First-principles data

PET-OMAD-S (machine-learned potential) predicts that the (100) surface of LaIrSn3 [I4mm] (9.5 Å film) has a surface energy per unit area of 0.7 J m-2.

r2SCAN+SOC predicts that a (11-20) slab of rhombohedral Ga3B2P3Sb2 [R3m] (7.5 Å film) (remark: doubtful: it includes the strain energy of another functional's geometry) has a surface energy per unit area of 0.5 J m-2.

PET-MAD-S 1.6 (machine-learned potential) predicts that the (110) surface of MgSc3Ir2 [P4/mmm] (8.8 Å film) has a surface energy per unit area of 1.4 J m-2.

PET-OMat-S (machine-learned potential) predicts that a (10-10) slab of hexagonal HfPdSi [P-62m] (7.6 Å film) has a surface energy per unit area of 1.8 J m-2.

PET-OMAD-S (machine-learned potential) gives a (11-20) slab of hexagonal BaAgBi [P6_3/mmc] (9.8 Å film) a surface energy per unit area of 0.6 J m-2.

PET-MAD-S 1.6 (machine-learned potential) predicts that a (110) slab of tetragonal Hf4C3N [P4/mmm] (4.6 Å film) has a surface energy per unit area of 1.9 J m-2.

rMS-RPBEl gives a (110) slab of tetragonal Al2CS [I-42d] (10.6 Å film) (remark: doubtful: it includes the strain energy of another functional's geometry) a surface energy per unit area of 1.4 J m-2.

DFT-HSE06 gives a (010) slab of orthorhombic Ag2Cu7Al3 [Imm2] (11.1 Å film) (remark: doubtful: it includes the strain energy of another functional's geometry) a surface energy per unit area of 1.6 J m-2.

PET-OMAD-S (machine-learned potential) predicts that a (101) slab of tetragonal Ti4IrRh [P4/mmm] (5.8 Å film) has a surface energy per unit area of 2.4 J m-2.

DFT-r2SCAN gives a (100) slab of tetragonal Ag2Cu5 [I4/mmm] (6.9 Å film) a surface energy per unit area of 1.5 J m-2.

DFT-HSE06 predicts that the (110) surface of IrGaGe2 [Cmcm] (7.1 Å film) (remark: doubtful: it includes the strain energy of another functional's geometry) has a surface energy per unit area of 1.3 J m-2.

SG4 gives the (110) surface of HfTaC2 [P4/nmm] (9.0 Å film) (remark: doubtful: it includes the strain energy of another functional's geometry) a surface energy per unit area of 1.8 J m-2.